{"compound": "α-Al2O3", "space_group": "R-3c", "system": "La on Al's site next to interstitial O, in its lowest form at each charge", "method": "DD-r2SCAN", "remark": "not checked against measurements", "lowest principal elastic dipole moment at charge 0 (positive sign: defect expands the lattice) [eV]": 29.9, "intermediate principal elastic dipole component, charge 0 (sign convention: positive = expansive) [eV]": 48.9, "maximum eigenvalue of the elastic dipole tensor P_ij for q = 0 (positive = expansive) [eV]": 59.5}